Computed values

At the PET-OMAD-S (machine-learned potential) level, BeCd4Te5 (I-4) (at a pressure of 2 GPa) shows a V/N of 30 Å³/atom.

At the DFT (r2SCAN) level, half-Heusler MgCuSb (remark: doubtful) shows a dimensionless electron–phonon coupling λ_el-ph of 0.112 and an average distance an electron travels between collisions at 300 K of 24.64 nm.

According to DFT (PBEsol), BiSAt (P2_1/m) has a formation energy from the elements of -0.5 eV per atom.

At the hybrid DFT (HSE06) level, La3Y3InGa2Ge3 (C2) (biaxially strained by +3% in the (001) plane, cell otherwise fixed) shows a theoretical band gap E_g of 0.0 eV.

At the N12 level, Ag7Sn (Fm-3m) (+1.5% biaxial strain in the (111) plane) shows a min. optical phonon freq. at Γ (imag. as negative) of 62.82 1/cm.

According to r2SCAN+D3(BJ), ScZnAlO4 (Imma) has a V/N of 11 Å³/atom.

According to evGW0@r2SCAN, Y2In2GaN5 (R-3m) ((10-10)-plane biaxial strain: -0.75%) has a theoretical band gap E_g of 2.0 eV.

At the DFT (PBEsol) level, AuGaSTe (Cc) shows a ⟨ε_∞⟩ of 10.67 and a long-wavelength index of refraction (isotropic average) of 3.266.

According to DSH, Tl2LiYI6 (Fm-3m) has a theoretical minimum direct energy gap of 4.237 eV.

According to DFT (PBEsol), wurtzite zinc monosulfide (under +3% shear between [0001] and [11-20]) has an E(ε) − E(0) of 1.527 meV atom⁻¹ and a shear stress of 0.850 GPa.

At the PET-OMat-S (machine-learned potential) level, Hf2MnPd (Fm-3m) (remark: without LO-TO splitting) shows a highest optical phonon frequency at Γ of 170 1/cm.

According to DFT-LDA, Hg2SeTe (R3m) has a V/N of 25 Å³/atom.

At the DFT (r2SCAN) level, CrB-type YGe (uniaxial ε_[100] = -3.6%, ε_⊥ = 0) (remark: doubtful) shows an E(ε) − E(0) of 15.80 meV atom⁻¹.

At the DFT (r2SCAN) level, rock-salt zinc monoxide (Fm-3m) (+0.75% [001] uniaxial strain) shows an E(ε) − E(0) of 0.234 meV atom⁻¹ and an applied uniaxial stress (σ > 0 for tension) of 0.982 GPa.

At the DFT (r2SCAN) level, Os3As2 (P-3m1) shows a formation energy from the elements of 0.4 eV per atom.

According to hybrid DFT (HSE06), La2PtNiN (P4/mmm) has an elastic stiffness coefficient c33 of 231.9 GPa, an elastic stiffness coefficient c44 of 24.47 GPa, a VRH Poisson's ratio of 0.334, a polycrystalline longitudinal sound velocity of 4.238 km/s, a polycrystalline transverse sound velocity of 2.117 km/s and a θ_D from elastic constants of 262.0 K.

According to DFT (r2SCAN), Ba2LaNbO6 (C2/m) (-1% uniaxial strain along [010]) (remark: without LO-TO splitting) has a highest optical phonon frequency at Γ of 767 1/cm.

At the MACE-MPA-0 (machine-learned potential) level, Ga3BN2P2 (P-4m2) shows a shear modulus (VRH average) of 51.74 GPa, a Hill-averaged Young's modulus of 130.9 GPa, an elastic stiffness coefficient c11 of 159.9 GPa, an elastic stiffness coefficient c12 of 35.54 GPa, an elastic stiffness coefficient c13 of 72.63 GPa and an elastic stiffness coefficient c33 of 160.9 GPa.

At the BEEF-vdW level, Cd2SnGeAs4 (I-4) shows a highest phonon frequency at q = 0 for the cell used in the calculation of 232.4 1/cm.

As measured, unstrained MnPt3 (Pm-3m) has an ordered moment of 3.72 μB (for Mn, Mn site, incompletely ordered alloy, polarized neutron diffraction). At the OFR2 level, L12 MnPt3 ((111)-plane biaxial strain: +1%) shows an average DOS within approximately ±0.2 eV of the Fermi level of 0.776 states/eV per atom, an average Fermi velocity of 4.259 10⁵ m/s, a spin polarisation near the Fermi level of 20.41 %, a maximum atom-resolved spin moment of 3.882 μ_B, an E(ε) − E(0) of 3.349 meV atom⁻¹ and a mean in-plane stress (negative in compression) of 3.926 GPa.

According to DFT (PBEsol), SnGe2SiS8 (P-4) has a formation energy from the elements of -0.4 eV per atom.

At the SevenNet-0 (machine-learned potential) level, Pb2SnF8 (C2/m) shows a min. optical phonon freq. at Γ (imag. as negative) of 53.86 1/cm.

At the DFT (r2SCAN) level, EuMoCoP2 (I-4m2) (in the EuFeCoP2 lattice) shows a min. optical phonon freq. at Γ (imag. as negative) of 118.3 1/cm.

At the DFT (PBEsol) level, LaTlSe2 (R-3m) shows a bulk modulus B of 40 GPa.